Simulation summary

* 4H-SiC(000-1), with one H on each top C atom, band of the bend of CH bonded to three Si (mixed with the antisymmetric Si-C stretch of CH bonded to three Si; 11 modes per cell), 1.0 nm² cell: PBEsol intensity-weighted harmonic frequency ΣI_iω_i/ΣI_i 845 cm-1